| compound | space group | case | functional | result |
|---|---|---|---|---|
| B2MnW | Amm2 | - | r²SCAN | K_0 277 GPa |
| GeNiSb | P21/c | (10-1)-oriented surface, nonmagnetic calculation | r²SCAN | WF 4.6 eV |